DFT results

Within r2SCAN+rVV10, Zr2O3(CO3) (P-1) is found to have an enthalpy of formation of -2.91 eV per atom.
MgReO3 (101) (P-1) was studied in r²SCAN, where its surface energy equals 1.38 J m-2.
Within r2SCAN+U, CaCu3Re4O12 (Im-3) is found to have a stabilisation energy of the lowest-energy order found (collinear or non-collinear) with respect to the candidate's own magnetic order of 0.0 meV per magnetic atom, an energy lowering due to spin noncollinearity with the structure frozen of 0.0 meV per magnetic atom, a stabilisation energy of non-collinear magnetic order with respect to the lowest-energy collinear order of 0.0 meV per magnetic atom, an energy lowering from the most stable planar or collinear to a non-coplanar spin structure of 0.0 meV per magnetic atom, a stabilization energy of the lowest collinear or noncollinear state relative to the ferromagnet of 152 meV per magnetic atom and a net magnetization after relaxing the spin orientations of 0.00 T.
Within PBEsol+DMFT at 600 K with a fixed double counting, Cr2N (P-31m) (double counting: fixed, bands: pbesol, kelvin: 600) is found to have a magnetic-ion PDOS normalized to the total DOS at the poorer DMFT gap edge (0 when the gap is absent or determined by a wide band) of 0.00 %.
CrB-type ScGa was studied in revTPSS, where its total magnetic moment per atom equals 0.00 Bohr magnetons per atom.
TiMn3RuP4 (C2/m) was studied in r2SCAN+rVV10, where its enthalpy of formation equals -0.69 eV per atom.
Co2MnO3 (Imm2) (transition: either) was studied in HSE06 fit to orders, where its paramagnetic Curie temperature θp by energy-mapping analysis with HSE06 equals -886 K.
Within r²SCAN, Sr4S3 (I-43d) is found to have an average volume per atom of 26.6 Å3/atom.